At the PET-OMAD-S (machine-learned potential) level, monoclinic ordered In0.5Ga0.25Al0.25P0.75Sb0.25 (space group Cm, #8) shows a shear modulus (VRH average) of 30.32 GPa, a Hill-averaged Young's modulus of 78.47 GPa, a highest zone-center phonon frequency of the computed cell of 381.8 cm⁻¹, a ΔH_mix relative to In3AlP3Sb (R3m) and Ga3AlP3Sb (R3m) of 9.717 meV atom⁻¹, a Voigt-Reuss-Hill Poisson ratio ν_VRH of 0.294 and a H_V (empirical estimate) of 4.579 GPa. According to r²SCAN, monoclinic ordered In0.5Ga0.5As0.75P0.25 (space group C2, #5) has a ΔH_mix relative to InGaP2 (I-42d) and InGaAs2 (I-42d) of 3.081 meV atom⁻¹. According to mBEEF, monoclinic La3Y2LuSb3Bi3 (space group Cm, #8) has a calculated band gap E_g of 0.00 eV. At the PBEsol level, tetragonal LaTi2Ir3 (space group P4/mmm, #123) shows a frequency of the lowest Γ-point optical mode (negative values denote imaginary frequencies) of 71.67 cm⁻¹.